crystal, symmetry, case, functional, remark, result
gas-phase dissociative electron attachment e⁻ + Se(OMe) → Se + OCH3⁻, -, -, CCSD(T)//ωB97X-D3(BJ), not checked against measurements, "E_th (thermochemical, 0 K) 0.83 eV"
Sr(C5Me5)2 adsorbed on bare Cu(111), -, "non-dissociative adsorption, θ = 0.67 nm⁻²", r2SCAN+rVV10, -, "substrate deformation energy E_def,sub 0.06 eV; adsorbate strain energy (distortion/interaction analysis) 0.27 eV; adsorbate-surface interaction energy E_int at the adsorbed geometry -1.90 eV; nonlocal dispersion contribution to the adsorption energy -1.01 eV"
bare (-111) surface of monoclinic HfO2, -, "C atom (bonded to 3 H and Al) of intact adsorbed AlMe2Cl, surface coverage 0.76 nm⁻²", r2SCAN ΔSCF on r2SCAN+rVV10 geometries, not checked against measurements, ΔE_B(C 1s) relative to gaseous Me2AlCl (reference C bound to 3 H and Al) -1.45 eV; initial-state part of the C 1s shift (relative to C bonded to 3 H and Al in gaseous AlMe2Cl) -0.53 eV; final-state (screening) part of the C 1s shift (relative to C bonded to 3 H and Al in gaseous AlMe2Cl) -0.92 eV
the reaction Ru(acac)2(CO)2* → Ru(CH3C(O)CC(CH3)O)(acac)(CO)2* + H* on Ru/Si-terminated CsCl-type RuSi(110), -, acac: acetylacetonate, RPBE//rev-vdW-DF2, this method puts whole depositions too far uphill, Δ_rE for separately adsorbed species 0.05 eV
CaSi2, R-3m, 0.2 at.% excess Ca, PBEsol + transition-state theory with r2SCAN vibrations, the same calculation in r2SCAN missed its lab check on diffusion in compounds; a lower path may exist, "in-plane (basal) diffusion activation energy Q at 300 °C for net transport of entire formula units (not tracer diffusion) 2.44 eV; log10 D of whole formula units (D in cm²/s, net transport, not tracer) at 100 °C, perpendicular to the c axis -35.0; log10 D of whole formula units (D in cm²/s, net transport, not tracer) at 300 °C, perpendicular to the c axis -23.6; log10 D of whole formula units (D in cm²/s, net transport, not tracer) at 400 °C, perpendicular to the c axis -20.4"
amorphous Al2O3 with 7.2 OH per nm², -, "reaction Ru(dmbd)(CO)3 → Ru(dmbd)(CO)2* + CO (Ru(dmbd)(CO)3 = tricarbonyl(2,3-dimethylbutadiene)ruthenium), 1.11 nm² cell, gas at 10 Pa", transition-state theory on ωB97M-V//r2SCAN+rVV10, not checked against measurements; one patch of a glass that a learned potential made; the slab has a lower form, log10 k in s⁻¹ for the product desorption step at 250 °C 12.9
silicon, Fd-3m, "Ga on Si's site at the extrinsic stacking fault on (111), charge state 0, carrier included as in heavily doped material, relative to the bulk site", HSE06 on r2SCAN geometries (VASP), not checked against measurements; the cell has little or no gap, "E_seg (cubic stacking, 1.2 Å from the fault midplane) -0.077 eV; site energy at 2.0 Å from the fault center (hexagonal stacking) -0.094 eV"
zinc-blende GaAs, F-43m, "As on Ga's site next to interstitial H, in its lowest form at each charge", HSE06 hybrid DFT, -, "thermodynamic transition level ε(+1/-1) relative to the valence band maximum at a hydrostatic volumetric strain of -1.5% 1.096 eV; thermodynamic transition level ε(+1/-1) relative to the valence band maximum at a hydrostatic volumetric strain of +1.5% 1.080 eV; (+1/-1) transition level above the valence band maximum under -2% biaxial (001) in-plane strain, for the lowest-energy orientation 1.007 eV; (+1/-1) transition level above the valence band maximum under +2% biaxial (001) in-plane strain, for the lowest-energy orientation 0.928 eV; CTL (+1/-1) from the valence band edge at -1% strain, [110] uniaxial loading, most favourable orientation 1.040 eV; CTL (+1/-1) from the valence band edge at +1% strain, [110] uniaxial loading, most favourable orientation 1.061 eV"